diindium pentatelluride (space group I4/m, #87), (100)-oriented surface, 12.0 Å thick
functional: DFT (PBEsol)
surface energy: 0.24 J/m²

Heusler LiNi2Sn, (110)-oriented surface, 8.5 Å thick
functional: DFT (PBE)
surface energy: 0.97 J/m²

rock-salt sodium fluoride (space group Fm-3m, #225), (001)-oriented surface, 4.5 Å thick
functional: DFT (PBE)
remark: doubtful: it includes the strain energy of another functional's geometry
surface energy: 0.19 J/m²

CuPt-ordered Ga0.5Al0.5As (space group R3m, #160), (11-20)-oriented surface, 16.1 Å thick
functional: DFT (PBEsol)
surface energy: 0.77 J/m²

Co2NiSi6 (space group I4/mmm), (101) surface, 14.8 Å film
functional: PET-OMat-S (machine-learned potential)
surface energy: 1.57 J/m²

sodium orthovanadate (space group I-42m, #121), (100)-oriented surface, 12.5 Å thick
functional: DFT (PBE)
remark: doubtful: it includes the strain energy of another functional's geometry
surface energy: 0.78 J/m²

BeZn3S3Se (space group R3m, #160), (11-20)-oriented surface, 9.4 Å thick
functional: PET-MAD-S 1.6 (machine-learned potential)
surface energy: 0.41 J/m²

zinc-blende boron phosphide, (110)-oriented surface, 9.6 Å thick
functional: DFT (PBE)
surface energy: 1.94 J/m²